First-principles data

1. SiGe (space group P-6m2), at 6 GPa: DFT-LDA computed smallest valence-to-conduction band gap at the same k-point 0.646 eV
2. Ga4BAs5 (space group R3m, #160), +1% uniaxial strain along [11-20], other dimensions held: r²SCAN+D4 computed smallest valence-to-conduction band gap at the same k-point 0.184 eV
3. SrSbS2Cl (space group C2/m, #12): HSE06 hybrid DFT computed smallest valence-to-conduction band gap at the same k-point 2.225 eV
4. CsBiTe2 (space group R-3m, #166): HSE06 hybrid DFT computed smallest valence-to-conduction band gap at the same k-point 1.794 eV